Relaxed structures from a DFT study of the reaction O-BEt2* + NH3 → O-BEt(NH2)* + C2H6 (co-reactant's ligand exchange; following O-H* + BEt3 → O-BEt2* + C2H6; the grafted B is bonded to one O of the surface) on α-cristobalite SiO2(101) with 4.9 single silanols per nm²

They can include metastable forms, forms that only their symmetry keeps from distorting, and reference structures, such as a clean host or a free molecule. Many lattices were held, and may come from another functional. Learned potentials proposed many of the starting structures, and made any amorphous part.

A slab (1 B, 4 C, 25 H, 64 O and 32 Si atoms), relaxed in r2SCAN+rVV10 with the first 40 atoms held:
126
Lattice="12.8567 0 0 -2.0524 12.6918 0 0 0 27.5" pbc="T T F"
H 7.08 2.814 6
H 3.353 5.987 6
H -0.375 9.16 6
H 8.755 12.333 6
H 1.73 0.184 6.474
H 10.859 3.357 6.474
H 7.132 6.53 6.474
H 3.405 9.703 6.474
O 5.86 1.102 7.332
O 2.133 4.275 7.332
O 11.262 7.448 7.332
O 7.535 10.621 7.332
Si 6.589 2.542 7.355
Si 2.862 5.715 7.355
Si -0.866 8.888 7.355
Si 8.264 12.061 7.355
Si 2.254 0.294 7.843
O 9.266 0.518 7.774
Si 11.383 3.467 7.843
O 5.539 3.691 7.774
Si 7.656 6.64 7.843
O 1.812 6.864 7.774
Si 3.929 9.813 7.843
O 10.942 10.037 7.774
O 0 2.816 7.898
O 9.129 5.989 7.898
O 5.402 9.162 7.898
O 1.675 12.335 7.898
Si 5.232 0.017 8.345
O 2.383 1.84 8.29
Si 1.505 3.19 8.345
O 11.512 5.013 8.29
Si 10.634 6.363 8.345
O 7.785 8.186 8.29
Si 6.907 9.536 8.345
O 4.058 11.358 8.29
O 7.806 2.577 8.414
O 4.078 5.75 8.414
O 0.351 8.923 8.414
O 9.48 12.096 8.414
Si 9.109 1.722 8.848
O 10.409 2.679 8.864
Si 5.378 4.891 8.852
O 6.679 5.848 8.865
Si 1.651 8.066 8.857
O 2.955 9.021 8.867
Si 10.777 11.238 8.853
O -0.773 12.19 8.867
O 5.261 0.633 9.837
O 1.53 3.831 9.824
O 10.672 7.015 9.817
O 6.9 10.17 9.83
O 8.939 1.154 10.349
O 5.187 4.292 10.341
O 10.548 10.671 10.349
O 1.456 7.507 10.363
O 0.09 2.153 11.242
O 9.163 5.373 11.198
Si 9.977 6.772 11.245
Si 4.585 0.394 11.28
Si 0.862 3.578 11.266
O 5.429 8.55 11.29
Si 6.24 9.952 11.285
O 1.723 11.681 11.258
O 3.574 1.617 11.591
O -0.166 4.779 11.595
O 8.971 7.989 11.568
O 5.264 11.191 11.635
Si 9.411 1.409 11.876
Si 5.659 4.521 11.875
Si 1.917 7.697 11.907
Si 11.041 10.861 11.881
O 7.136 3.92 12.133
O -0.347 10.228 12.066
O 10.866 0.774 12.162
O 9.548 2.98 12.226
O 5.771 6.094 12.21
O 3.385 7.082 12.154
Si 8.677 4.333 12.35
O 2.026 9.258 12.32
O -1.681 12.423 12.275
O 5.724 0.407 12.429
Si 12.421 1.125 12.389
O 2.023 3.605 12.393
O 11.125 6.763 12.386
Si 4.933 7.463 12.395
O 7.419 9.953 12.393
Si 1.182 10.634 12.377
Si 3.344 2.735 12.742
Si -0.41 5.9 12.742
Si 8.732 9.081 12.741
O 8.323 0.685 12.82
O 4.612 3.738 12.832
O 0.856 6.902 12.838
O 10 10.082 12.848
Si 5.048 12.321 12.778
O -0.191 1.815 13.847
O 8.908 5.036 13.806
O 1.334 11.352 13.833
O 5.151 8.057 13.889
H 9.815 4.99 14.143
O 8.387 8.319 14.139
H 0.722 1.781 14.172
O 2.998 1.999 14.155
O -0.771 5.172 14.155
H 8.699 7.41 14.238
H 6.068 8.142 14.185
O 4.856 11.627 14.224
H 3.357 1.112 14.282
H -0.405 4.293 14.308
H 2.001 10.99 14.431
H 7.626 11.572 14.396
H 3.295 9.574 15.229
B 5.641 11.227 15.285
C 7.146 11.676 15.378
H 9.181 0.075 15.535
C 3.461 10.069 16.193
H 2.881 10.999 16.226
H 8.079 9.934 16.296
C 4.946 10.355 16.389
H 5.508 9.411 16.455
C 8 11.012 16.458
H 9.016 11.415 16.468
H 3.054 9.413 16.968
H 5.126 10.823 17.368
H 7.578 11.165 17.456

A slab (1 B, 4 C, 28 H, 1 N, 64 O and 32 Si atoms), relaxed in r2SCAN+rVV10 with the first 40 atoms held:
130
Lattice="12.8567 0 0 -2.0524 12.6918 0 0 0 27.5" pbc="T T F"
H 7.08 2.814 6
H 3.353 5.987 6
H -0.375 9.16 6
H 8.755 12.333 6
H 1.73 0.184 6.474
H 10.859 3.357 6.474
H 7.132 6.53 6.474
H 3.405 9.703 6.474
O 5.86 1.102 7.332
O 2.133 4.275 7.332
O 11.262 7.448 7.332
O 7.535 10.621 7.332
Si 6.589 2.542 7.355
Si 2.862 5.715 7.355
Si -0.866 8.888 7.355
Si 8.264 12.061 7.355
Si 2.254 0.294 7.843
O 9.266 0.518 7.774
Si 11.383 3.467 7.843
O 5.539 3.691 7.774
Si 7.656 6.64 7.843
O 1.812 6.864 7.774
Si 3.929 9.813 7.843
O 10.942 10.037 7.774
O 0 2.816 7.898
O 9.129 5.989 7.898
O 5.402 9.162 7.898
O 1.675 12.335 7.898
Si 5.232 0.017 8.345
O 2.383 1.84 8.29
Si 1.505 3.19 8.345
O 11.512 5.013 8.29
Si 10.634 6.363 8.345
O 7.785 8.186 8.29
Si 6.907 9.536 8.345
O 4.058 11.358 8.29
O 7.806 2.577 8.414
O 4.078 5.75 8.414
O 0.351 8.923 8.414
O 9.48 12.096 8.414
Si 9.108 1.72 8.853
O 10.41 2.677 8.866
Si 5.379 4.892 8.851
O 6.68 5.849 8.867
Si 1.649 8.067 8.855
O 2.955 9.018 8.869
Si 10.775 11.239 8.851
O -0.771 12.187 8.87
O 5.252 0.628 9.839
O 1.541 3.823 9.829
O 10.685 7.015 9.816
O 6.916 10.157 9.834
O 5.193 4.299 10.344
O 10.523 10.684 10.346
O 8.929 1.156 10.353
O 1.436 7.512 10.361
O 0.141 2.093 11.228
O 9.216 5.335 11.188
Si 10.004 6.749 11.247
Si 4.64 0.393 11.311
Si 0.884 3.533 11.268
O 5.45 8.564 11.325
Si 6.269 9.968 11.301
O 1.782 11.672 11.331
O 3.606 1.599 11.64
O -0.163 4.712 11.618
O 8.981 7.947 11.58
O 5.306 11.212 11.627
Si 9.424 1.375 11.881
Si 5.695 4.528 11.868
Si 1.916 7.665 11.9
Si 11.051 10.828 11.868
O -0.33 10.184 11.97
O 10.893 0.736 12.105
O 7.167 3.92 12.113
O 3.394 7.05 12.095
O 9.576 2.947 12.241
O 5.798 6.101 12.213
Si 8.714 4.306 12.342
O -1.651 12.379 12.321
O 5.796 0.438 12.428
Si 12.438 1.082 12.374
O 2.038 3.555 12.403
O 11.159 6.736 12.381
Si 4.929 7.451 12.379
O 2.02 9.214 12.367
O 7.456 9.939 12.401
Si 1.177 10.591 12.374
Si -0.393 5.853 12.748
Si 3.391 2.746 12.762
O 4.654 3.752 12.84
O 0.887 6.839 12.839
Si 8.755 9.047 12.752
O 10.041 10.031 12.846
Si 5.088 12.289 12.84
O 8.378 0.651 12.857
O -0.219 1.802 13.828
O 8.928 5.022 13.796
O 5.05 8.009 13.907
O 1.28 11.174 13.899
H 1.071 12.105 14.034
H 9.832 4.978 14.144
H 0.672 1.76 14.201
O 3.076 2.054 14.208
O -0.749 5.136 14.169
H 8.676 7.352 14.21
H 5.935 8.248 14.219
O 8.437 8.286 14.152
O 4.911 11.575 14.215
H -0.451 4.223 14.275
H 3.81 1.867 14.806
H 3.913 9.252 14.942
H 5.307 0.747 15.053
H 2.763 10.432 15.089
H 6.612 9.86 15.295
N 3.596 10.032 15.529
B 4.806 11.157 15.617
C 5.142 0.441 16.095
C 6.148 10.416 16.123
H 2.18 12.518 16.122
H 3.339 9.661 16.439
H 6.883 11.196 16.365
C 4.318 12.36 16.581
H 7.211 0.37 16.661
H 4.942 1.336 16.697
H 5.377 8.611 17.093
C 5.994 9.488 17.329
H 4.143 12.003 17.606
H 6.953 9.101 17.686
H 5.52 10.001 18.174

A slab (1 B, 4 C, 28 H, 1 N, 64 O and 32 Si atoms), relaxed in r2SCAN+rVV10 with the first 40 atoms held:
130
Lattice="12.8567 0 0 -2.0524 12.6918 0 0 0 27.5" pbc="T T F"
H 7.08 2.814 6
H 3.353 5.987 6
H -0.375 9.16 6
H 8.755 12.333 6
H 1.73 0.184 6.474
H 10.859 3.357 6.474
H 7.132 6.53 6.474
H 3.405 9.703 6.474
O 5.86 1.102 7.332
O 2.133 4.275 7.332
O 11.262 7.448 7.332
O 7.535 10.621 7.332
Si 6.589 2.542 7.355
Si 2.862 5.715 7.355
Si -0.866 8.888 7.355
Si 8.264 12.061 7.355
Si 2.254 0.294 7.843
O 9.266 0.518 7.774
Si 11.383 3.467 7.843
O 5.539 3.691 7.774
Si 7.656 6.64 7.843
O 1.812 6.864 7.774
Si 3.929 9.813 7.843
O 10.942 10.037 7.774
O 0 2.816 7.898
O 9.129 5.989 7.898
O 5.402 9.162 7.898
O 1.675 12.335 7.898
Si 5.232 0.017 8.345
O 2.383 1.84 8.29
Si 1.505 3.19 8.345
O 11.512 5.013 8.29
Si 10.634 6.363 8.345
O 7.785 8.186 8.29
Si 6.907 9.536 8.345
O 4.058 11.358 8.29
O 7.806 2.577 8.414
O 4.078 5.75 8.414
O 0.351 8.923 8.414
O 9.48 12.096 8.414
Si 9.107 1.72 8.848
Si 5.376 4.889 8.848
Si 10.773 11.24 8.848
O 10.409 2.677 8.867
O 6.679 5.846 8.868
Si 1.654 8.068 8.859
O 2.955 9.024 8.867
O -0.771 12.185 8.87
O 5.284 0.646 9.83
O 1.556 3.816 9.833
O 10.664 6.995 9.83
O 6.897 10.166 9.834
O 8.927 1.13 10.338
O 5.163 4.265 10.322
O 10.501 10.685 10.338
O 1.491 7.526 10.377
O 0.144 2.093 11.217
O 1.824 11.626 11.233
Si 4.646 0.361 11.278
Si 0.907 3.521 11.275
O 9.243 5.326 11.27
Si 10.027 6.742 11.291
O 5.522 8.499 11.333
Si 6.308 9.915 11.316
O 3.59 1.537 11.624
O -0.116 4.712 11.64
O 9.02 7.948 11.648
O 5.284 11.103 11.718
Si 5.713 4.455 11.832
Si 11.079 10.825 11.84
Si 9.451 1.344 11.855
Si 1.973 7.68 11.918
O -0.305 10.167 11.87
O 7.18 3.81 12
O 10.914 0.69 12.065
O 9.599 2.907 12.225
O 5.828 6.016 12.19
O 3.454 7.094 12.162
Si 12.452 1.062 12.347
Si 1.177 10.608 12.317
O -1.603 12.378 12.288
O 5.791 0.396 12.416
O 2.062 3.499 12.415
Si 8.697 4.245 12.351
O 11.212 6.725 12.393
Si 5.028 7.395 12.421
O 2.044 9.24 12.389
O 7.514 9.95 12.384
O 8.403 0.599 12.826
Si 3.415 2.686 12.751
O 4.689 3.671 12.821
Si -0.335 5.856 12.772
O 0.937 6.855 12.844
Si 8.812 9.076 12.802
Si 5.092 12.283 12.814
O 10.108 10.045 12.861
O -0.242 1.772 13.811
O 1.23 11.279 13.797
O 8.728 4.851 13.851
O 5.409 7.858 13.922
H 0.93 12.192 13.892
H 3.244 9.673 14.093
H 0.632 1.72 14.218
O 3.154 1.959 14.197
O -0.617 5.153 14.208
H 9.557 5.205 14.194
H -0.495 4.197 14.25
O 8.61 8.416 14.26
O 4.926 11.727 14.304
H 7.725 8.066 14.435
H 4.872 8.536 14.398
H 3.895 1.896 14.807
N 3.681 9.781 15.002
B 4.319 11.02 15.308
H 3.105 9.36 15.717
H 5.874 0.947 16.076
H 6.651 9.623 16.093
H 2.407 12.641 16.476
H 5.949 7.244 16.606
C 5.486 0.194 16.771
C 4.33 11.633 16.754
H 7.917 8.803 16.991
H 5.349 11.924 17.032
C 6.885 9.155 17.054
C 5.925 8.019 17.376
H 4.893 8.374 17.449
H 3.984 10.919 17.509
H 5.444 0.65 17.763
H 6.847 9.939 17.815
H 6.175 7.548 18.331

A slab (1 B, 4 C, 28 H, 1 N, 64 O and 32 Si atoms), relaxed in r2SCAN+rVV10 with the first 40 atoms held:
130
Lattice="12.8567 0 0 -2.0524 12.6918 0 0 0 27.5" pbc="T T F"
H 7.08 2.814 6
H 3.353 5.987 6
H -0.375 9.16 6
H 8.755 12.333 6
H 1.73 0.184 6.474
H 10.859 3.357 6.474
H 7.132 6.53 6.474
H 3.405 9.703 6.474
O 5.86 1.102 7.332
O 2.133 4.275 7.332
O 11.262 7.448 7.332
O 7.535 10.621 7.332
Si 6.589 2.542 7.355
Si 2.862 5.715 7.355
Si -0.866 8.888 7.355
Si 8.264 12.061 7.355
Si 2.254 0.294 7.843
O 9.266 0.518 7.774
Si 11.383 3.467 7.843
O 5.539 3.691 7.774
Si 7.656 6.64 7.843
O 1.812 6.864 7.774
Si 3.929 9.813 7.843
O 10.942 10.037 7.774
O 0 2.816 7.898
O 9.129 5.989 7.898
O 5.402 9.162 7.898
O 1.675 12.335 7.898
Si 5.232 0.017 8.345
O 2.383 1.84 8.29
Si 1.505 3.19 8.345
O 11.512 5.013 8.29
Si 10.634 6.363 8.345
O 7.785 8.186 8.29
Si 6.907 9.536 8.345
O 4.058 11.358 8.29
O 7.806 2.577 8.414
O 4.078 5.75 8.414
O 0.351 8.923 8.414
O 9.48 12.096 8.414
Si 1.646 8.066 8.848
Si 9.105 1.719 8.857
O 10.409 2.674 8.865
Si 5.378 4.892 8.855
O 6.68 5.848 8.866
O 2.956 9.013 8.869
Si 10.784 11.24 8.852
O -0.773 12.197 8.865
O 5.253 0.67 9.815
O 1.54 3.833 9.822
O 10.656 7.003 9.825
O 6.923 10.143 9.843
O 1.39 7.501 10.34
O 8.918 1.154 10.36
O 5.181 4.324 10.356
O 10.618 10.666 10.354
O 0.077 2.152 11.211
O 9.211 5.317 11.228
O 1.809 11.635 11.219
Si 4.604 0.388 11.259
Si 0.866 3.568 11.257
Si 9.991 6.738 11.265
O 5.492 8.497 11.314
Si 6.274 9.919 11.305
O 3.55 1.565 11.607
O -0.159 4.768 11.594
O 8.97 7.94 11.614
O 5.261 11.131 11.628
Si 9.39 1.348 11.9
Si 5.653 4.508 11.896
Si 1.904 7.663 11.862
Si -1.756 10.881 11.887
O 3.374 7.013 12.001
O 10.87 0.745 12.134
O 7.132 3.911 12.125
O -0.281 10.279 12.147
O 9.505 2.913 12.298
O 5.757 6.069 12.309
O 2.068 9.214 12.298
O -1.653 12.446 12.271
O 5.77 0.435 12.369
Si 12.416 1.129 12.364
O 2.02 3.573 12.391
Si 8.675 4.295 12.377
O 11.154 6.755 12.389
Si 4.89 7.425 12.369
O 7.454 9.931 12.422
Si 1.276 10.626 12.379
Si 3.337 2.699 12.747
O 8.358 0.546 12.848
O 4.611 3.692 12.828
Si -0.392 5.879 12.75
O 0.882 6.876 12.841
Si 8.793 9.073 12.76
O 10.042 10.097 12.823
Si 5.017 12.246 12.794
O -0.213 1.84 13.818
O 8.873 5.02 13.826
O 1.538 11.332 13.825
O 5.002 8.04 13.878
H 2.47 11.361 14.106
H 0.692 1.791 14.16
O 2.984 1.994 14.173
H 9.775 5.007 14.179
O -0.737 5.144 14.161
O 8.608 8.395 14.223
O 4.66 11.515 14.165
H 3.378 1.131 14.349
H -0.429 4.235 14.271
H 8.55 7.432 14.258
H 4.196 8.407 14.261
H 7.145 10.642 14.937
H 6.591 1.482 15.01
H 6.052 9.435 14.989
H 2.977 9.502 15.202
H 8.812 0.324 15.443
N 6.352 10.289 15.471
B 5.163 11.437 15.565
C 6.995 1.319 16.017
C 7.926 0.105 16.058
C 3.385 9.528 16.223
H 7.501 2.245 16.307
H 4.113 8.713 16.328
H 6.707 10.025 16.386
C 4.003 10.891 16.545
H 3.201 11.643 16.553
H 6.141 1.191 16.69
H 2.548 9.277 16.88
H 6.249 12.672 17.084
H 4.372 10.873 17.581

A slab (1 B, 4 C, 28 H, 1 N, 64 O and 32 Si atoms), relaxed in r2SCAN+rVV10 with the first 40 atoms held:
130
Lattice="12.8567 0 0 -2.0524 12.6918 0 0 0 27.5" pbc="T T F"
H 7.08 2.814 6
H 3.353 5.987 6
H -0.375 9.16 6
H 8.755 12.333 6
H 1.73 0.184 6.474
H 10.859 3.357 6.474
H 7.132 6.53 6.474
H 3.405 9.703 6.474
O 5.86 1.102 7.332
O 2.133 4.275 7.332
O 11.262 7.448 7.332
O 7.535 10.621 7.332
Si 6.589 2.542 7.355
Si 2.862 5.715 7.355
Si -0.866 8.888 7.355
Si 8.264 12.061 7.355
Si 2.254 0.294 7.843
O 9.266 0.518 7.774
Si 11.383 3.467 7.843
O 5.539 3.691 7.774
Si 7.656 6.64 7.843
O 1.812 6.864 7.774
Si 3.929 9.813 7.843
O 10.942 10.037 7.774
O 0 2.816 7.898
O 9.129 5.989 7.898
O 5.402 9.162 7.898
O 1.675 12.335 7.898
Si 5.232 0.017 8.345
O 2.383 1.84 8.29
Si 1.505 3.19 8.345
O 11.512 5.013 8.29
Si 10.634 6.363 8.345
O 7.785 8.186 8.29
Si 6.907 9.536 8.345
O 4.058 11.358 8.29
O 7.806 2.577 8.414
O 4.078 5.75 8.414
O 0.351 8.923 8.414
O 9.48 12.096 8.414
Si 5.378 4.888 8.849
Si 9.105 1.719 8.855
O 10.407 2.677 8.864
O 6.677 5.85 8.866
Si 1.654 8.066 8.858
O 2.954 9.023 8.865
Si 10.781 11.24 8.851
O -0.774 12.195 8.866
O 5.243 0.691 9.804
O 1.518 3.841 9.821
O 10.648 7.01 9.823
O 6.897 10.164 9.834
O 5.188 4.26 10.325
O 8.924 1.148 10.355
O 1.494 7.501 10.368
O 10.588 10.671 10.352
Si 4.555 0.468 11.239
O 0.006 2.233 11.245
O 9.128 5.406 11.246
O 1.717 11.739 11.212
Si 0.824 3.632 11.257
Si 9.949 6.801 11.257
O 5.384 8.612 11.326
Si 6.204 10.011 11.284
O 3.522 1.675 11.548
O -0.17 4.868 11.568
O 8.955 8.039 11.567
O 5.233 11.259 11.579
Si 9.365 1.398 11.895
Si 5.637 4.523 11.857
Si 1.918 7.751 11.916
Si 11.052 10.924 11.885
O 5.746 6.111 12.114
O 10.831 0.786 12.19
O 9.503 2.977 12.218
O 7.106 3.936 12.169
O -0.337 10.323 12.16
O -1.697 12.496 12.231
O 3.375 7.147 12.262
O 2.029 9.325 12.255
O 5.709 0.524 12.361
Si 12.38 1.178 12.386
O 1.974 3.643 12.397
Si 8.651 4.337 12.378
O 11.097 6.816 12.4
Si 4.944 7.478 12.4
O 7.386 10.012 12.404
Si 1.214 10.713 12.37
Si 3.302 2.772 12.723
Si -0.421 5.966 12.735
Si 8.719 9.156 12.714
O 4.568 3.778 12.819
O 0.83 6.985 12.842
O 9.987 10.151 12.835
Si 4.967 12.344 12.774
O 8.296 0.659 12.85
O 8.899 5.002 13.847
O 1.455 11.426 13.815
O -0.211 1.845 13.851
O 5.353 7.968 13.908
O 2.961 2.025 14.13
O -0.767 5.218 14.142
H 6.302 7.847 14.08
O 8.376 8.421 14.14
O 4.621 11.583 14.123
H 0.708 1.811 14.158
H 9.811 4.955 14.168
H 2.366 11.376 14.151
H 3.355 1.155 14.279
H -0.367 4.355 14.302
H 8.886 7.633 14.36
H 6.505 1.617 14.905
H 3.08 9.493 15.01
H 5.644 9.521 15.175
H 6.902 10.578 15.178
H 8.639 0.395 15.542
B 4.935 11.567 15.576
N 6.035 10.338 15.656
C 6.813 1.46 15.946
C 7.7 0.221 16.09
C 3.135 9.671 16.09
H 2.835 11.808 16.237
H 7.317 2.377 16.266
C 3.643 11.082 16.416
H 5.899 1.366 16.541
H 3.799 8.897 16.493
H 2.141 9.474 16.5
H 6.266 10.076 16.61
H 7.988 0.113 17.146
H 3.834 11.156 17.496

A slab (1 B, 4 C, 28 H, 1 N, 64 O and 32 Si atoms), relaxed in r2SCAN+rVV10 with the first 40 atoms held:
130
Lattice="12.8567 0 0 -2.0524 12.6918 0 0 0 27.5" pbc="T T F"
H 7.08 2.814 6
H 3.353 5.987 6
H -0.375 9.16 6
H 8.755 12.333 6
H 1.73 0.184 6.474
H 10.859 3.357 6.474
H 7.132 6.53 6.474
H 3.405 9.703 6.474
O 5.86 1.102 7.332
O 2.133 4.275 7.332
O 11.262 7.448 7.332
O 7.535 10.621 7.332
Si 6.589 2.542 7.355
Si 2.862 5.715 7.355
Si -0.866 8.888 7.355
Si 8.264 12.061 7.355
Si 2.254 0.294 7.843
O 9.266 0.518 7.774
Si 11.383 3.467 7.843
O 5.539 3.691 7.774
Si 7.656 6.64 7.843
O 1.812 6.864 7.774
Si 3.929 9.813 7.843
O 10.942 10.037 7.774
O 0 2.816 7.898
O 9.129 5.989 7.898
O 5.402 9.162 7.898
O 1.675 12.335 7.898
Si 5.232 0.017 8.345
O 2.383 1.84 8.29
Si 1.505 3.19 8.345
O 11.512 5.013 8.29
Si 10.634 6.363 8.345
O 7.785 8.186 8.29
Si 6.907 9.536 8.345
O 4.058 11.358 8.29
O 7.806 2.577 8.414
O 4.078 5.75 8.414
O 0.351 8.923 8.414
O 9.48 12.096 8.414
Si 9.11 1.723 8.847
Si 1.643 8.065 8.847
O 10.408 2.681 8.86
Si 5.377 4.89 8.85
O 6.676 5.851 8.867
O 2.957 9.008 8.871
Si 10.782 11.239 8.854
O -0.772 12.194 8.865
O 5.283 0.637 9.836
O 1.549 3.838 9.819
O 10.667 7.023 9.817
O 6.884 10.108 9.86
O 8.952 1.153 10.344
O 5.183 4.29 10.338
O 1.365 7.487 10.329
O 10.599 10.676 10.358
O 0.104 2.142 11.205
O 9.164 5.391 11.2
O 1.829 11.615 11.233
Si 4.638 0.358 11.287
Si 0.884 3.56 11.254
Si 10 6.776 11.258
Si 6.284 9.972 11.354
O 5.451 8.583 11.494
O 3.583 1.548 11.605
O -0.148 4.752 11.593
O 9.008 7.994 11.622
O 5.331 11.227 11.673
Si 1.905 7.635 11.843
Si 9.429 1.423 11.868
Si 5.669 4.481 11.869
O 3.371 6.96 11.918
Si -1.742 10.886 11.882
O 10.884 0.772 12.138
O 7.155 3.898 12.099
O -0.272 10.257 12.087
O 9.593 3 12.194
Si 8.69 4.329 12.335
O 5.76 6.051 12.255
O 2.079 9.183 12.274
O -1.632 12.449 12.272
Si 12.436 1.132 12.368
O 2.048 3.566 12.379
O 11.161 6.741 12.383
Si 4.858 7.382 12.383
O 7.499 9.986 12.424
Si 1.28 10.587 12.365
O 5.75 0.387 12.453
Si 3.358 2.683 12.737
Si -0.387 5.863 12.747
O 8.325 0.755 12.815
O 4.633 3.683 12.825
O 0.893 6.853 12.838
Si 8.818 9.117 12.773
O 10.084 10.112 12.854
Si 5.095 12.336 12.853
O -0.186 1.854 13.814
O 8.88 5.025 13.801
O 1.476 11.262 13.835
O 4.851 7.857 13.952
H 0.718 1.795 14.16
O 3.002 1.985 14.166
H -0.451 4.205 14.249
H 9.777 4.987 14.162
O -0.733 5.125 14.157
O 8.575 8.423 14.226
H 2.358 11.194 14.228
H 3.381 1.113 14.332
H 8.618 7.459 14.263
O 4.953 11.673 14.287
H 7.747 11.966 14.461
H 4.651 7.145 14.568
H 6.912 9.624 15.025
H 5.317 9.376 15.193
H 9.177 0.636 15.356
C 7.254 12.239 15.407
B 5.804 11.542 15.51
N 6.098 9.911 15.573
H 2.91 11.9 16.093
H 6.268 9.61 16.528
H 9.164 12.431 16.464
H 3.454 10.31 16.624
H 8.444 10.839 16.608
C 8.207 11.909 16.56
C 3.514 11.384 16.846
C 4.951 11.906 16.832
H 6.982 0.307 16.945
H 7.781 12.19 17.529
H 5.475 11.545 17.73
H 3.012 11.536 17.806

A slab (1 B, 4 C, 28 H, 1 N, 64 O and 32 Si atoms), relaxed in r2SCAN+rVV10 with the first 40 atoms held:
130
Lattice="12.8567 0 0 -2.0524 12.6918 0 0 0 27.5" pbc="T T F"
H 7.08 2.814 6
H 3.353 5.987 6
H -0.375 9.16 6
H 8.755 12.333 6
H 1.73 0.184 6.474
H 10.859 3.357 6.474
H 7.132 6.53 6.474
H 3.405 9.703 6.474
O 5.86 1.102 7.332
O 2.133 4.275 7.332
O 11.262 7.448 7.332
O 7.535 10.621 7.332
Si 6.589 2.542 7.355
Si 2.862 5.715 7.355
Si -0.866 8.888 7.355
Si 8.264 12.061 7.355
Si 2.254 0.294 7.843
O 9.266 0.518 7.774
Si 11.383 3.467 7.843
O 5.539 3.691 7.774
Si 7.656 6.64 7.843
O 1.812 6.864 7.774
Si 3.929 9.813 7.843
O 10.942 10.037 7.774
O 0 2.816 7.898
O 9.129 5.989 7.898
O 5.402 9.162 7.898
O 1.675 12.335 7.898
Si 5.232 0.017 8.345
O 2.383 1.84 8.29
Si 1.505 3.19 8.345
O 11.512 5.013 8.29
Si 10.634 6.363 8.345
O 7.785 8.186 8.29
Si 6.907 9.536 8.345
O 4.058 11.358 8.29
O 7.806 2.577 8.414
O 4.078 5.75 8.414
O 0.351 8.923 8.414
O 9.48 12.096 8.414
Si 9.11 1.723 8.848
Si 1.643 8.064 8.846
O 10.409 2.681 8.862
Si 5.377 4.891 8.851
O 6.677 5.852 8.868
O 2.957 9.009 8.872
Si 10.782 11.239 8.853
O -0.772 12.194 8.866
O 5.283 0.636 9.837
O 1.552 3.838 9.819
O 10.666 7.023 9.817
O 6.887 10.111 9.859
O 8.95 1.153 10.344
O 5.189 4.295 10.342
O 1.364 7.482 10.326
O 10.596 10.675 10.356
O 0.117 2.133 11.203
O 9.177 5.381 11.205
O 1.84 11.612 11.243
Si 4.647 0.357 11.293
Si 0.89 3.554 11.255
Si 10.006 6.771 11.261
Si 6.293 9.969 11.356
O 5.47 8.574 11.495
O 3.591 1.544 11.618
O -0.147 4.741 11.598
O 9.01 7.984 11.633
O 5.331 11.214 11.683
Si 1.911 7.627 11.837
Si 9.437 1.413 11.866
Si 5.678 4.483 11.873
O 3.378 6.952 11.907
Si -1.734 10.878 11.877
O 10.894 0.763 12.126
O 7.163 3.898 12.103
O -0.266 10.245 12.071
O 9.599 2.989 12.199
Si 8.7 4.321 12.339
O 5.767 6.051 12.268
O 2.086 9.173 12.27
O -1.622 12.44 12.272
Si 12.445 1.122 12.363
O 2.055 3.563 12.38
O 11.172 6.739 12.383
Si 4.86 7.38 12.381
O 7.512 9.99 12.422
Si 1.284 10.576 12.363
O 5.764 0.389 12.454
Si 3.367 2.686 12.743
Si -0.38 5.857 12.747
O 8.345 0.737 12.821
O 4.643 3.684 12.827
O 0.905 6.843 12.837
Si 8.825 9.116 12.776
O 10.097 10.104 12.854
Si 5.103 12.33 12.859
O -0.184 1.844 13.811
O 8.892 5.011 13.807
O 1.463 11.235 13.841
O 4.827 7.874 13.945
H 0.716 1.781 14.164
O 3.009 2.003 14.179
H 9.792 4.978 14.163
O -0.725 5.125 14.161
O 8.579 8.434 14.234
H -0.445 4.204 14.252
H 8.62 7.471 14.281
H 2.335 11.156 14.251
O 4.958 11.672 14.295
H 3.422 1.154 14.376
H 4.516 7.201 14.559
H 7.761 11.995 14.562
H 5.386 9.368 15.114
H 6.984 9.659 15.095
H 9.114 0.67 15.393
B 5.785 11.541 15.532
C 7.218 12.278 15.478
N 6.117 9.912 15.576
H 2.878 11.906 16.047
H 6.208 9.583 16.533
H 3.395 10.29 16.529
H 9.08 12.518 16.608
C 8.118 12.003 16.686
H 8.347 10.935 16.796
C 3.455 11.354 16.796
C 4.896 11.864 16.841
H 6.93 0.261 16.991
H 7.648 12.33 17.619
H 2.927 11.473 17.746
H 5.392 11.47 17.741
